[HSE06] SnPdTe3Se (P3m1): density of states within about 0.2 eV of the Fermi level = 0.328 states/eV per atom
[MACE-MPA-0 (machine-learned potential)] Hf2ZrNi4As4 (I-42m): volume = 17.2 Å³/atom
[SCAN] HfTi3Ge4 (Pmmm) (remark: doubtful: it includes the strain energy of another functional's geometry): formation energy = -0.53 eV/atom
[LDA] Sc3Ni2Ag (P4/mmm): density of states within about 0.2 eV of the Fermi level = 0.753 states/eV per atom
[WC] TiTaMn4 (F-43m) (remark: doubtful: it includes the strain energy of another functional's geometry): formation energy = -0.25 eV/atom
[PBEsol] MgSc2SiO6 (P-6m2): electron effective mass = 0.62 m_e
[r²SCAN+rVV10] SnHfS3Te (P3m1): volume = 25.1 Å³/atom
[PBEsol+DMFT] CoAu7 (I4/mmm) (remark: not the ground state): largest lasting moment of a d shell in the paramagnet = 1.829 μB, largest instantaneous moment of a d shell = 1.937 μB